Calculated properties

compound & case & method & remark & initial-state As 3d binding-energy shift caused by the defect (one atom 0.0 Å from the defect's centre) [eV] & initial-state Ga 2p binding-energy shift caused by the defect (one atom 2.5 Å from the defect's centre) [eV] & initial-state As 3d binding-energy shift caused by the defect (one atom 2.5 Å from the defect's centre) [eV] & initial-state Ga 2p binding-energy shift caused by the defect (one atom 2.6 Å from the defect's centre) [eV] & initial-state Al 2p binding-energy shift caused by the defect (one atom 2.9 Å from the defect's centre) [eV] & initial-state O 1s binding-energy shift caused by the defect (one atom 3.3 Å from the defect's centre) [eV] \\
\hline
Al$_{2}$O$_{3}$/GaAs(001) stack (As-terminated substrate) & As dangling bond (backed by two Ga) (charge +1; 0.8 Å into the GaAs from the interface; nearest its centre are As at 0.0 Å, Ga at 2.5 Å and As at 2.5 Å) in a stack & PBEsol on HSE06 geometries & atoms' shifts narrowly missed their lab check; one small model of the interface & 0.51 & 0.24 & 1.31 & 0.24 & 0.17 & 0.23 \\